{"compound": "InGaZnO₄ in a low-density amorphous state at 4.75 g/cm³", "system": "O atom (neighbours Ga at 1.85 Å (which has 4 O), Zn at 1.91 Å (3 O), Ga at 1.92 Å (3 O); 3.11 Å from the defect) at an O vacancy with two H 3.0 Å away (charge +1; as H2; the missing O was bonded to 1 Ga and 2 Zn; the metals nearest to the vacant site are Ga at 1.8 Å, Zn at 2.6 Å, Zn at 2.8 Å, In at 3.1 Å and Ga at 3.7 Å)", "method": "DFT-r2SCAN", "remark": "a learned potential made the glass; the structure isn't a minimum in HSE06; this form is never the stable one in HSE06", "spin-up minus spin-down s-electron count in the atomic PAW sphere [electrons]": 0.011, "p-projected spin density integrated over the atomic PAW sphere [electrons]": 0.065}
{"compound": "gaseous Sc(OEt)3", "system": "name: triethoxoscandium", "method": "binary-encounter-Bethe (BEB) theory on Hartree-Fock orbitals with an ωB97M-V threshold", "remark": "not checked against measurements", "maximum total electron-impact ionization cross section [Å²]": 23.9, "E(σ_max) for electron-impact ionization [eV]": 82}